Calculated properties

compound, symmetry, case, functional, result
hexagonal Hf₆NiGa₂, "P-62m, no. 189", "substitutional Zr on the Hf site (14-fold site), 5.56% Zr", DFT (r2SCAN), "cell length a 7.705 Å; c lattice constant 3.345 Å; ⟨dNN⟩ (dopant site, 2-fold coordination) 2.583 Å; relative change in volume per atom 0.233 %"
SnSi2, P2/m, "As substituting for Si (site 2 of 4), 1 in 16", DFT (r2SCAN), "cell length a 7.217 Å; length of lattice vector b 4.126 Å; c lattice constant 10.05 Å; ⟨dNN⟩ (dopant site, 4-fold coordination) 2.588 Å; relative change in volume per atom 1.186 %"